First-principles data

compound, symmetry, system, method, work function [eV]
orthorhombic PuPt, Cmcm, "(001) surface, 4.2 Å thick", PBEsol+SOC, 3.47